Computed values

Within r²SCAN-D4//ωB97X-D3(BJ), the dissociative attachment process e + HCOOH → H + HOCO⁻ in the gas phase (parent molecule: formic acid) (remark: not checked against measurements) is found to have a 0 K thermochemical threshold energy of 2.79 eV. Within ωB97M-V//ωB97X-D3(BJ), the reaction Si3Cl8(g) + e⁻ → SiCl3SiCl2SiCl2(g) + Cl⁻(g) (parent molecule: octachlorotrisilane) (remark: not checked against measurements) is found to have a 0 K thermochemical threshold energy of 1.02 eV. the gas-phase dissociative electron attachment e⁻ + MoCl2(PMe3) → MoCl(PMe3)⁻ + Cl was studied in B2GP-PLYP-D3(BJ)//ωB97X-D3(BJ) (remark: not checked against measurements; spin-contaminated; an electronic state is unsure), where its 0 K thermochemical threshold energy equals 3.94 eV. the dipolar dissociation (DD) channel e⁻ + FeOBr2 → Br⁻ + [FeOBr]⁺ + e⁻ (gas phase) was studied in B2GP-PLYP-D3(BJ)//ωB97X-D3(BJ) (remark: not checked against measurements; spin-contaminated), where its 0 K thermochemical threshold energy equals 8.58 eV. the gas-phase ion-pair formation e⁻ + GaCl(OMe) → Ga(OMe)⁺ + Cl⁻ + e⁻ was studied in B2GP-PLYP-D3(BJ)//ωB97X-D3(BJ) (remark: not checked against measurements), where its 0 K thermochemical threshold energy equals 7.68 eV. Within r²SCAN-D4//ωB97X-D3(BJ), the gas-phase dissociative ionization e⁻ + Ni(CO)2(py) → Ni(CO)2 + pyridine⁺ + 2 e⁻ (py: pyridine) (remark: not checked against measurements) is found to have a 0 K thermochemical threshold energy of 10.13 eV. dissociative ionization of gaseous BCl3(NH3) into BCl2(NH3) + Cl⁺ + 2 e⁻ by electron impact was studied in r²SCAN-D4//ωB97X-D3(BJ) (remark: not checked against measurements), where its 0 K thermochemical threshold energy equals 17.83 eV. the gas-phase dissociative ionization e⁻ + InCl2Br → InClBr + Cl⁺ + 2 e⁻ was studied in PBE0-D3(BJ)//ωB97X-D3(BJ) (remark: not checked against measurements), where its 0 K thermochemical threshold energy equals 16.55 eV. Within r²SCAN-D4//ωB97X-D3(BJ), the gas-phase dissociative electron attachment e⁻ + SiH3(NC4H8) → SiH2(NC4H8) + H⁻ (ligand: pyrrolidino) (remark: not checked against measurements) is found to have a 0 K thermochemical threshold energy of 2.87 eV. the gas-phase dissociative electron attachment e⁻ + PH2(SiMe3) → PH2 + SiMe3⁻ was studied in ωB97M-V//ωB97X-D3(BJ) (remark: not checked against measurements), where its 0 K thermochemical threshold energy equals 2.37 eV. the reaction CrO2Cl(g) + e⁻ → CrO2(g) + Cl⁻(g) was studied in CCSD(T)//ωB97X-D3(BJ) (remark: not checked against measurements; some of this molecule's thresholds have a large triples correction; spin-contaminated), where its 0 K thermochemical threshold energy equals 0.17 eV. Within r²SCAN-D4//ωB97X-D3(BJ), the gas-phase dissociative ionization e⁻ + SeMe(vinyl) → SeMe + C2H3⁺ + 2 e⁻ (remark: not checked against measurements) is found to have a 0 K thermochemical threshold energy of 11.74 eV. the gas-phase dissociative ionization e⁻ + SnF3(OH) → SnF3 + OH⁺ + 2 e⁻ was studied in CCSD(T)//ωB97X-D3(BJ) (remark: not checked against measurements), where its 0 K thermochemical threshold energy equals 16.70 eV. the reaction CH2FO(g) + e⁻ → HCOF(g) + H⁻(g) (parent molecule: fluoromethoxy radical) was studied in B2GP-PLYP-D3(BJ)//ωB97X-D3(BJ) (remark: not checked against measurements), where its 0 K thermochemical threshold energy equals -0.18 eV. Within ωB97M-V//ωB97X-D3(BJ), the gas-phase dissociative ionization e⁻ + GaPhCl2 → GaPhCl⁺ + Cl + 2 e⁻ (remark: not checked against measurements) is found to have a 0 K thermochemical threshold energy of 11.20 eV. the gas-phase dissociative ionization e⁻ + YI2 → YI + I⁺ + 2 e⁻ was studied in B2GP-PLYP-D3(BJ)//ωB97X-D3(BJ) (remark: not checked against measurements; includes a large, rough spin-orbit shift), where its 0 K thermochemical threshold energy equals 13.98 eV. Within PBE0-D3(BJ)//ωB97X-D3(BJ), the gas-phase dissociative electron attachment e⁻ + 1,3-C4H6 → CH2CHCCH2 + H⁻ (parent molecule: 1,3-butadiene) (remark: not checked against measurements) is found to have a 0 K thermochemical threshold energy of 3.45 eV. the gas-phase dissociative ionization e⁻ + SnH2(NMe2) → SnH(NMe2) + H⁺ + 2 e⁻ was studied in CCSD(T)//ωB97X-D3(BJ) (remark: not checked against measurements), where its 0 K thermochemical threshold energy equals 15.02 eV. Within B2GP-PLYP-D3(BJ)//ωB97X-D3(BJ), the gas-phase dissociative ionization e⁻ + MoMeCl5 → MoCl5⁺ + CH3 + 2 e⁻ (remark: not checked against measurements) is found to have a 0 K thermochemical threshold energy of 9.49 eV. the production of CHF2⁻ plus CHF2CF2 by dissociative attachment of a free electron to vapor-phase CHF2CF2CHF2 (parent molecule: 1,1,2,2,3,3-hexafluoropropane) was studied in r²SCAN-D4//ωB97X-D3(BJ) (remark: not checked against measurements), where its 0 K thermochemical threshold energy equals 3.11 eV. the dipolar dissociation (DD) channel e⁻ + SiF(OH)3 → [OH]⁻ + [SiF(OH)2]⁺ + e⁻ (gas phase) was studied in ωB97M-V//ωB97X-D3(BJ) (remark: not checked against measurements), where its 0 K thermochemical threshold energy equals 11.53 eV. the gas-phase dissociative electron attachment e⁻ + HfCl2(OMe) → HfCl2⁻ + OCH3 was studied in PBE0-D3(BJ)//ωB97X-D3(BJ) (remark: not checked against measurements), where its 0 K thermochemical threshold energy equals 3.90 eV. Within ωB97M-V//ωB97X-D3(BJ), the gas-phase dissociative electron attachment e⁻ + IrCp(C2H4)2 → Ir(C2H4)2 + Cp⁻ (remark: not checked against measurements) is found to have a 0 K thermochemical threshold energy of 1.94 eV. electron ionization of gaseous GaF(OH) with neutral loss of GaF to leave OH⁺ and 2 free electrons was studied in B2GP-PLYP-D3(BJ)//ωB97X-D3(BJ) (remark: not checked against measurements), where its 0 K thermochemical threshold energy equals 14.86 eV. Within ωB97M-V//ωB97X-D3(BJ), the gas-phase ion-pair formation e⁻ + SiCl(OMe) → SiCl⁺ + OCH3⁻ + e⁻ (remark: not checked against measurements) is found to have a 0 K thermochemical threshold energy of 10.48 eV. Within r²SCAN-D4//ωB97X-D3(BJ), e + Hf(NH2)3 → NH2 + Hf(NH2)2+ + 2e (dissociative ionization, gas phase) (remark: not checked against measurements) is found to have a 0 K thermochemical threshold energy of 10.54 eV. the gas-phase dissociative electron attachment e⁻ + triazole → C2H2N3 (SMILES C1=NC=N[N]1) + H⁻ (parent molecule: 1,2,4-triazole) was studied in CCSD(T)//ωB97X-D3(BJ) (remark: not checked against measurements), where its 0 K thermochemical threshold energy equals 3.90 eV. Within B2GP-PLYP-D3(BJ)//ωB97X-D3(BJ), dissociative electron attachment to gas-phase Sb(OH) giving OH⁻ and Sb (remark: not checked against measurements) is found to have a 0 K thermochemical threshold energy of 1.29 eV. Within PBE0-D3(BJ)//ωB97X-D3(BJ), the NbF3⁺ + F + 2e⁻ channel in electron ionization of gaseous NbF4 (remark: not checked against measurements) is found to have a 0 K thermochemical threshold energy of 13.94 eV. Within r²SCAN-D4//ωB97X-D3(BJ), the gas-phase dissociative ionization e⁻ + TiF4(PMe3) → TiF4 + PMe3⁺ + 2 e⁻ (remark: not checked against measurements) is found to have a 0 K thermochemical threshold energy of 8.21 eV. Within CCSD(T)//ωB97X-D3(BJ), the reaction IrOF3(g) + e⁻ → IrF3(g) + O⁻(g) (remark: not checked against measurements; some of this molecule's thresholds have a large triples correction) is found to have a 0 K thermochemical threshold energy of 2.73 eV. the gas-phase ion-pair formation e⁻ + MoO2Cl2(NMe3) → MoO2Cl2⁻ + NMe3⁺ + e⁻ was studied in B2GP-PLYP-D3(BJ)//ωB97X-D3(BJ) (remark: not checked against measurements), where its 0 K thermochemical threshold energy equals 6.33 eV.